compound; space group; system; theory; result
HfSn2S4Se2; Cm; -1.2% biaxial strain in the (001) plane; r2SCAN+D3(BJ); "lattice parameter a 19.10 Å; unit cell dimension b 3.654 Å; lattice parameter c 6.115 Å; ρ 5.463 g/cc; mean nearest-neighbour distance 2.562 Å; minimum distance from S to its nearest neighbors 2.512 Å"
Se4 Ti1 Zr1; C2/m; -; r2SCAN+rVV10; "lattice parameter a 13.79 Å; unit cell dimension b 3.675 Å; lattice parameter c 6.368 Å; ρ 5.269 g/cc; mean nearest-neighbour distance 2.592 Å; conventional unit cell angle β 117.3 deg"